First-principles data

When CaPd2In4 (space group Pnma) is calculated with r2SCAN, the Ca-site Vzz is 1.84 ×10²¹ V/m², the quadrupole asymmetry parameter for calcium is 0.45, the magnitude of CQ(Ca) is 1.81 MHz and the highest pure quadrupole resonance frequency of calcium is 0.380 MHz.